DFT results

| formula | system | method | remark | 1σ spread of the O 1s core-level binding-energy shift over 63 sites [eV] |
|---|---|---|---|---|
| am-InGaZnO4 | hydroxyl's O at interstitial H (charge -1; with two electrons trapped on metals) | HSE06 ΔSCF on r2SCAN geometries | a learned potential made the glass; some sites may ionize in a larger cell; some sites aren't minima in HSE06; most sites include a lasting rearrangement of the glass; most sites are probably less stable than at charge +1 | 0.48 |